DFT results

| formula | symmetry | theory | remark | ΔEf [eV per atom] |
|---|---|---|---|---|
| Pd1 Pt5 W2 | C222 | hybrid DFT (HSE06) | doubtful: it includes the strain energy of another functional's geometry | -0.27 |
| Ir1 Pt1 Sn4 Sr2 | Amm2 | WC | doubtful: it includes the strain energy of another functional's geometry | -0.68 |